DD-PBE0 gives low-density amorphous InGaZnO4 (5.24 g/cm³) with one O atom replaced by F (O site with d(O–Ga) = 1.83 Å, d(O–Zn) = 1.98 Å, d(O–In) = 2.05 Å in the defect-free cell) (remark: a learned potential made the glass; not checked against measurements; one site in one model) a Fermi level, counted upwards from the conduction band minimum, at which the ion takes two electrons and parts into a neutral O vacancy and a distant ion (charge +1) of -0.28 eV.